Simulation summary

compound  theory  remark  result
amorphous P15Si5Te50S30  r2SCAN+rVV10  a learned potential made the glass; the alloy has partly unmixed; this method failed its lab check; its conductivities tend to be low  Allen–Feldman thermal conductivity κAF at T = 100 K 0.128 W m-1 K-1; Allen–Feldman thermal conductivity κAF at T = 150 K 0.135 W m-1 K-1; Allen–Feldman thermal conductivity κAF at T = 200 K 0.139 W m-1 K-1; Allen–Feldman thermal conductivity κAF at T = 250 K 0.140 W m-1 K-1; Allen–Feldman thermal conductivity κAF at T = 400 K 0.142 W m-1 K-1; Allen–Feldman thermal conductivity κAF at T = 500 K 0.143 W m-1 K-1
amorphous germanium-antimony-tellurium-sulfur (15 at.% Ge, 17 at.% Sb, 47 at.% Te and 21 at.% S)  r2SCAN+rVV10  a learned potential made the glass; this method failed its lab check; its conductivities tend to be low  Allen–Feldman thermal conductivity κAF at T = 600 K 0.134 W m-1 K-1
amorphous germanium-arsenic-tellurium-selenium (26 at.% Ge, 28 at.% As, 18 at.% Te and 28 at.% Se)  r2SCAN+rVV10  a learned potential made the glass; this method failed its lab check; its conductivities tend to be low  Allen–Feldman thermal conductivity κAF at T = 600 K 0.148 W m-1 K-1
amorphous germanium-arsenic-tellurium-selenium (25 at.% Ge, 17 at.% As, 14 at.% Te and 44 at.% Se)  r2SCAN+rVV10  a learned potential made the glass; this method failed its lab check; its conductivities tend to be low  Allen–Feldman thermal conductivity κAF at T = 100 K 0.131 W m-1 K-1; Allen–Feldman thermal conductivity κAF at T = 150 K 0.138 W m-1 K-1; Allen–Feldman thermal conductivity κAF at T = 200 K 0.142 W m-1 K-1; Allen–Feldman thermal conductivity κAF at T = 250 K 0.143 W m-1 K-1; Allen–Feldman thermal conductivity κAF at T = 400 K 0.145 W m-1 K-1; Allen–Feldman thermal conductivity κAF at T = 500 K 0.146 W m-1 K-1
amorphous Si27.4Al10.5Ca2.4O32.8N26.8  r2SCAN+rVV10  a learned potential made the glass; this method failed its lab check; its conductivities tend to be low  Allen–Feldman thermal conductivity κAF at T = 100 K 0.477 W m-1 K-1; Allen–Feldman thermal conductivity κAF at T = 150 K 0.736 W m-1 K-1; Allen–Feldman thermal conductivity κAF at T = 200 K 0.927 W m-1 K-1; Allen–Feldman thermal conductivity κAF at T = 250 K 1.07 W m-1 K-1; Allen–Feldman thermal conductivity κAF at T = 400 K 1.32 W m-1 K-1; Allen–Feldman thermal conductivity κAF at T = 500 K 1.40 W m-1 K-1
amorphous Si24.3Y8.6Sr2.9O64.3  r2SCAN+rVV10  a learned potential made the glass; this method failed its lab check; its conductivities tend to be low  Allen–Feldman thermal conductivity κAF at T = 100 K 0.400 W m-1 K-1; Allen–Feldman thermal conductivity κAF at T = 150 K 0.530 W m-1 K-1; Allen–Feldman thermal conductivity κAF at T = 200 K 0.618 W m-1 K-1; Allen–Feldman thermal conductivity κAF at T = 250 K 0.682 W m-1 K-1; Allen–Feldman thermal conductivity κAF at T = 400 K 0.796 W m-1 K-1; Allen–Feldman thermal conductivity κAF at T = 500 K 0.838 W m-1 K-1
amorphous Hf29.7Al5.8Zr3.1O35.6N25.8  r2SCAN+rVV10  a learned potential made the glass; this method failed its lab check; its conductivities tend to be low  Allen–Feldman thermal conductivity κAF at T = 600 K 0.977 W m-1 K-1
amorphous silver-germanium-tellurium (9 at.% Ag, 24 at.% Ge and 67 at.% Te)  r2SCAN+rVV10  a learned potential made the glass; this method failed its lab check; its conductivities tend to be low  Allen–Feldman thermal conductivity κAF at T = 100 K 0.141 W m-1 K-1; Allen–Feldman thermal conductivity κAF at T = 150 K 0.146 W m-1 K-1; Allen–Feldman thermal conductivity κAF at T = 200 K 0.148 W m-1 K-1; Allen–Feldman thermal conductivity κAF at T = 250 K 0.149 W m-1 K-1; Allen–Feldman thermal conductivity κAF at T = 400 K 0.150 W m-1 K-1; Allen–Feldman thermal conductivity κAF at T = 500 K 0.150 W m-1 K-1
amorphous (Zr0.49Si0.35Hf0.16)O2  r2SCAN+rVV10  a learned potential made the glass; this method failed its lab check; its conductivities tend to be low  Allen–Feldman thermal conductivity κAF at T = 600 K 0.947 W m-1 K-1
amorphous Ge26As19Sn5Te50  r2SCAN+rVV10  a learned potential made the glass; this method failed its lab check; its conductivities tend to be low  Allen–Feldman thermal conductivity κAF at T = 100 K 0.128 W m-1 K-1; Allen–Feldman thermal conductivity κAF at T = 150 K 0.133 W m-1 K-1; Allen–Feldman thermal conductivity κAF at T = 200 K 0.135 W m-1 K-1; Allen–Feldman thermal conductivity κAF at T = 250 K 0.136 W m-1 K-1; Allen–Feldman thermal conductivity κAF at T = 400 K 0.138 W m-1 K-1; Allen–Feldman thermal conductivity κAF at T = 500 K 0.138 W m-1 K-1
amorphous Al24.8Mg6.9B5.7Si3.3O59.3  r2SCAN+rVV10  a learned potential made the glass; this method failed its lab check; its conductivities tend to be low  Allen–Feldman thermal conductivity κAF at T = 100 K 0.519 W m-1 K-1; Allen–Feldman thermal conductivity κAF at T = 150 K 0.789 W m-1 K-1; Allen–Feldman thermal conductivity κAF at T = 200 K 0.988 W m-1 K-1; Allen–Feldman thermal conductivity κAF at T = 250 K 1.13 W m-1 K-1; Allen–Feldman thermal conductivity κAF at T = 400 K 1.37 W m-1 K-1; Allen–Feldman thermal conductivity κAF at T = 500 K 1.44 W m-1 K-1
amorphous Si33.9Mg1.8O54.1N10.3  r2SCAN+rVV10  a learned potential made the glass; the cells have voids; this method failed its lab check; its conductivities tend to be low  Allen–Feldman thermal conductivity κAF at T = 100 K 0.440 W m-1 K-1; Allen–Feldman thermal conductivity κAF at T = 150 K 0.636 W m-1 K-1; Allen–Feldman thermal conductivity κAF at T = 200 K 0.776 W m-1 K-1; Allen–Feldman thermal conductivity κAF at T = 250 K 0.879 W m-1 K-1; Allen–Feldman thermal conductivity κAF at T = 400 K 1.07 W m-1 K-1; Allen–Feldman thermal conductivity κAF at T = 500 K 1.13 W m-1 K-1
amorphous P-doped Al2O3 (20 cation % P)  r2SCAN+rVV10  a learned potential made the glass; this method failed its lab check; its conductivities tend to be low  Allen–Feldman thermal conductivity κAF at T = 600 K 1.37 W m-1 K-1
amorphous ITO (In:Sn = 78:22)  r2SCAN+rVV10  a learned potential made the glass; this method failed its lab check; its conductivities tend to be low  Allen–Feldman thermal conductivity κAF at T = 100 K 0.433 W m-1 K-1; Allen–Feldman thermal conductivity κAF at T = 150 K 0.563 W m-1 K-1; Allen–Feldman thermal conductivity κAF at T = 200 K 0.652 W m-1 K-1; Allen–Feldman thermal conductivity κAF at T = 250 K 0.714 W m-1 K-1; Allen–Feldman thermal conductivity κAF at T = 400 K 0.807 W m-1 K-1; Allen–Feldman thermal conductivity κAF at T = 500 K 0.835 W m-1 K-1
amorphous La23.5Zr6Hf4.5Ti3.4O62.8  r2SCAN+rVV10  a learned potential made the glass; this method failed its lab check; its conductivities tend to be low  Allen–Feldman thermal conductivity κAF at T = 100 K 0.417 W m-1 K-1; Allen–Feldman thermal conductivity κAF at T = 150 K 0.556 W m-1 K-1; Allen–Feldman thermal conductivity κAF at T = 200 K 0.651 W m-1 K-1; Allen–Feldman thermal conductivity κAF at T = 250 K 0.715 W m-1 K-1; Allen–Feldman thermal conductivity κAF at T = 400 K 0.810 W m-1 K-1; Allen–Feldman thermal conductivity κAF at T = 500 K 0.838 W m-1 K-1
amorphous Ba30Si30Zr22La18 oxide  r2SCAN+rVV10  a learned potential made the glass; this method failed its lab check; its conductivities tend to be low  Allen–Feldman thermal conductivity κAF at T = 100 K 0.322 W m-1 K-1; Allen–Feldman thermal conductivity κAF at T = 150 K 0.409 W m-1 K-1; Allen–Feldman thermal conductivity κAF at T = 200 K 0.468 W m-1 K-1; Allen–Feldman thermal conductivity κAF at T = 250 K 0.509 W m-1 K-1; Allen–Feldman thermal conductivity κAF at T = 400 K 0.575 W m-1 K-1; Allen–Feldman thermal conductivity κAF at T = 500 K 0.597 W m-1 K-1
amorphous Hf18.1Al12.8Zr4.6O64.5  r2SCAN+rVV10  a learned potential made the glass; this method failed its lab check; its conductivities tend to be low  Allen–Feldman thermal conductivity κAF at T = 600 K 1.05 W m-1 K-1
amorphous Si0.395C0.605:H (14 at.% H, density 2.204 g/cm³)  r2SCAN+rVV10  a learned potential made the glass; this method failed its lab check; its conductivities tend to be low  Allen–Feldman thermal conductivity κAF at T = 600 K 1.07 W m-1 K-1
amorphous Si0.863N0.138:H (20 at.% H, density 2.355 g/cm³)  r2SCAN+rVV10  a learned potential made the glass; this method failed its lab check; its conductivities tend to be low  Allen–Feldman thermal conductivity κAF at T = 600 K 0.741 W m-1 K-1
amorphous Hf18.2Al10.3La5.9Zr5.1O40N20.6  r2SCAN+rVV10  a learned potential made the glass; this method failed its lab check; its conductivities tend to be low  Allen–Feldman thermal conductivity κAF at T = 100 K 0.360 W m-1 K-1; Allen–Feldman thermal conductivity κAF at T = 150 K 0.499 W m-1 K-1; Allen–Feldman thermal conductivity κAF at T = 200 K 0.608 W m-1 K-1; Allen–Feldman thermal conductivity κAF at T = 250 K 0.688 W m-1 K-1; Allen–Feldman thermal conductivity κAF at T = 400 K 0.823 W m-1 K-1; Allen–Feldman thermal conductivity κAF at T = 500 K 0.865 W m-1 K-1
amorphous Zn17.9In15.5W6.4O60.2  r2SCAN+rVV10  a learned potential made the glass; this method failed its lab check; its conductivities tend to be low  Allen–Feldman thermal conductivity κAF at T = 600 K 0.778 W m-1 K-1
amorphous Al25.4Nb10.4O64.2  r2SCAN+rVV10  a learned potential made the glass; this method failed its lab check; its conductivities tend to be low  Allen–Feldman thermal conductivity κAF at T = 100 K 0.457 W m-1 K-1; Allen–Feldman thermal conductivity κAF at T = 150 K 0.696 W m-1 K-1; Allen–Feldman thermal conductivity κAF at T = 200 K 0.878 W m-1 K-1; Allen–Feldman thermal conductivity κAF at T = 250 K 1.01 W m-1 K-1; Allen–Feldman thermal conductivity κAF at T = 400 K 1.24 W m-1 K-1; Allen–Feldman thermal conductivity κAF at T = 500 K 1.32 W m-1 K-1
amorphous Al/Ti-doped HfO2 (12 cation % Al and 11 cation % Ti)  r2SCAN+rVV10  a learned potential made the glass; this method failed its lab check; its conductivities tend to be low  Allen–Feldman thermal conductivity κAF at T = 600 K 1.02 W m-1 K-1
amorphous Zn62In17Ge15Ga6 oxide  r2SCAN+rVV10  a learned potential made the glass; this method failed its lab check; its conductivities tend to be low  Allen–Feldman thermal conductivity κAF at T = 600 K 0.823 W m-1 K-1
amorphous Si25.3Ca13.1O57.3N4.3  r2SCAN+rVV10  a learned potential made the glass; this method failed its lab check; its conductivities tend to be low  Allen–Feldman thermal conductivity κAF at T = 600 K 0.974 W m-1 K-1
amorphous In19.5Ge7.4Sn5W3.5O64.6  r2SCAN+rVV10  a learned potential made the glass; this method failed its lab check; its conductivities tend to be low  Allen–Feldman thermal conductivity κAF at T = 100 K 0.379 W m-1 K-1; Allen–Feldman thermal conductivity κAF at T = 150 K 0.489 W m-1 K-1; Allen–Feldman thermal conductivity κAF at T = 200 K 0.562 W m-1 K-1; Allen–Feldman thermal conductivity κAF at T = 250 K 0.614 W m-1 K-1; Allen–Feldman thermal conductivity κAF at T = 400 K 0.696 W m-1 K-1; Allen–Feldman thermal conductivity κAF at T = 500 K 0.721 W m-1 K-1
amorphous Ta16.5Ti11Hf3.1O69.4  r2SCAN+rVV10  a learned potential made the glass; this method failed its lab check; its conductivities tend to be low  Allen–Feldman thermal conductivity κAF at T = 100 K 0.386 W m-1 K-1; Allen–Feldman thermal conductivity κAF at T = 150 K 0.533 W m-1 K-1; Allen–Feldman thermal conductivity κAF at T = 200 K 0.643 W m-1 K-1; Allen–Feldman thermal conductivity κAF at T = 250 K 0.724 W m-1 K-1; Allen–Feldman thermal conductivity κAF at T = 400 K 0.862 W m-1 K-1; Allen–Feldman thermal conductivity κAF at T = 500 K 0.908 W m-1 K-1
amorphous Si34.8Al2.6O40.7N21.9  r2SCAN+rVV10  a learned potential made the glass; this method failed its lab check; its conductivities tend to be low  Allen–Feldman thermal conductivity κAF at T = 100 K 0.443 W m-1 K-1; Allen–Feldman thermal conductivity κAF at T = 150 K 0.668 W m-1 K-1; Allen–Feldman thermal conductivity κAF at T = 200 K 0.833 W m-1 K-1; Allen–Feldman thermal conductivity κAF at T = 250 K 0.956 W m-1 K-1; Allen–Feldman thermal conductivity κAF at T = 400 K 1.18 W m-1 K-1; Allen–Feldman thermal conductivity κAF at T = 500 K 1.26 W m-1 K-1
amorphous Hf32.7Si5.8O30.8N30.8  r2SCAN+rVV10  a learned potential made the glass; this method failed its lab check; its conductivities tend to be low  Allen–Feldman thermal conductivity κAF at T = 600 K 0.908 W m-1 K-1
amorphous Ga15.6Sn14.1Zn9.4O60.9  r2SCAN+rVV10  a learned potential made the glass; this method failed its lab check; its conductivities tend to be low  Allen–Feldman thermal conductivity κAF at T = 600 K 0.949 W m-1 K-1
amorphous In21.2Ga14.5Hf3.5O60.7  r2SCAN+rVV10  a learned potential made the glass; this method failed its lab check; its conductivities tend to be low  Allen–Feldman thermal conductivity κAF at T = 600 K 0.907 W m-1 K-1
amorphous antimony-selenium (31 at.% Sb and 69 at.% Se)  r2SCAN+rVV10  a learned potential made the glass; this method failed its lab check; its conductivities tend to be low  Allen–Feldman thermal conductivity κAF at T = 100 K 0.144 W m-1 K-1; Allen–Feldman thermal conductivity κAF at T = 150 K 0.153 W m-1 K-1; Allen–Feldman thermal conductivity κAF at T = 200 K 0.156 W m-1 K-1; Allen–Feldman thermal conductivity κAF at T = 250 K 0.158 W m-1 K-1; Allen–Feldman thermal conductivity κAF at T = 400 K 0.160 W m-1 K-1; Allen–Feldman thermal conductivity κAF at T = 500 K 0.160 W m-1 K-1